BaPbHf2O6 [P4/mmm] by LDA (remark: doubtful) -> hole effective mass (harmonic mean over directions) 1.536 m₀
Ag6BiSbSe6 [R3, rhombohedral], [11-20], [1-100] shear strain component = +1.5% by PBE -> mean distance to the closest neighbouring atom 2.618 Å, shortest Ag–neighbor distance in the first coordination shell 2.600 Å, first-shell Ag bond distance (max.) 3.301 Å